rVV10 gives ReV2S6 in Cm, no. 8 a volume per atom of 18 Å^3/atom. r²SCAN predicts that Sc4CdSb4Se in R3m, no. 160 (with the lattice vectors of CdAl4Sb4Se) has a mean nearest-neighbour distance of 2.641 angstrom and an average of the 4 shortest interatomic distances from the Sc site of 2.687 angstrom.